Computed values

Q: What does r²SCAN+rVV10 give for a ferroelectric o-phase (Pca21) ZrO<sub>2</sub> (001) layer between two grounded Ti-terminated TiN (111) contacts (8 cation planes thick, rock-salt TiN strained to fit the film, abrupt single-domain model, polarization counted from cubic fluorite, with 1 O removed for each outermost cation at its top interface, polarized toward the top interface, at the interface that the polarization points toward) (remark: not checked against measurements; the film became distorted at an interface; the film reconstructed here)?
A: The Zr(film)–Ti(electrode) contacts per unit interface area is 27.5 per nm², the minimum distance between Zr in the film and Ti in the electrode is 2.89 Å and the mean contact distance d(Zr_film–Ti_electrode) is 3.28 Å.

Q: What does DD-PBE0 on HSE06 geometries give for Ca on Ga's site next to Ge on Ga's site in β-Ga2O3 (space group C2/m) (charge +1, spin 1/2, on the Ga site with 4 O at a mean 1.84 Å and the Ga site with 6 O at a mean 2.00 Å, about C1 symmetry, nucleus: Ga with 4 O at 1.81 to 1.91 Å, 1.91 Å from the atom with the most spin) (remark: the isotropic part lacks core polarization)?
A: The Fermi contact term for ⁶⁹Ga is -73.2 MHz and the dipolar hyperfine coupling T(⁶⁹Ga) (A∥ = A<sub>iso</sub> + 2T) is 1.91 MHz.